We ran r2SCAN on MoFeCsO<sub>5</sub> in Pnma, no. 62 and found that its density is 3.58 g cm⁻³, its formation energy with respect to competing phases is 34 meV per atom and its cohesive energy per atom is 5.19 eV per atom.